DFT results

At the EAM (force field) level, FeCoPtNi in Pmmm, no. 47 (sheared by +1.5% between the [010] and [100] axes) shows a strain energy of 0.758 meV per atom and a shear component of the stress tensor of 1.383 GPa.
At the GFN1-xTB (tight binding) level, MoSSe in P$\bar{6}$m2, no. 187 (sheared by +3.6% between the [1$\bar{1}$00] and [11$\bar{2}$0] axes) shows a strain energy of 3.909 meV per atom and a shear component of the stress tensor of 1.835 GPa.
According to r²SCAN, pyrite-type PtP2 in Pa-3 (+3% biaxial strain in the (001) plane) has a strain energy of 38.76 meV per atom and a mean in-plane stress (negative in compression) of 12.49 GPa.
At the PBE level, Zn$_{2}$SnGeO$_{6}$ in R3, no. 146 (-3% (0001) biaxial strain) shows a strain energy of 24.45 meV per atom and a mean in-plane stress (negative in compression) of -12.11 GPa.